First-principles data

## CoLa2Ba in R3m, No. 160
GGA-PBEsol results
lowest ω_opt(Γ) (< 0 if imaginary): 26.53 cm-1

## LiYbW2O8 in P2/c, neutral W vacancy, 48-atom cell
GGA-PBEsol results
average outward breathing displacement of the defect's nearest neighbours: -0.302 Å
maximum host-atom displacement Δr_max: 2.062 Å